DFT results

r2SCAN+rVV10 on rev-vdW-DF2 geometries run on clean Cu(100), ordered monolayer of the phosphonic acid C12H27O3P (R-PO(OH)2 → RPO3H* + ½ H2, R = dodecyl) (remark: not checked against measurements; a small difference, which magnifies errors; at one density or more, a proton has passed between the heads, so the equation gives their average form) finished: differential reaction energy per molecule from 4.51 to 5.26 molecules/nm² (negative = favorable) = -2.7 eV
optB88-vdW//r2SCAN+rVV10 run on SiOCH model surface of methylated a-SiO2 (2.8 Si-CH3/nm², 1.4 OH/nm²), inhibitor layer of butyl(dimethylamino)dimethylsilane (bound by SiMe2(nBu)(NMe2) + H* → SiC6H15* + C2H7N), simulation cell cross-section 1.45 nm² (remark: r2SCAN+rVV10 missed its lab check on layers' densities and losses; another form might fill its gaps; one patch of a glass that a learned potential made; the slab may have a lower form) finished: mean reaction energy of the molecules added between 0 and 0.7 per nm² = -1.47 eV, mean reaction energy of the molecules added between 0.7 and 1.4 per nm² = -0.01 eV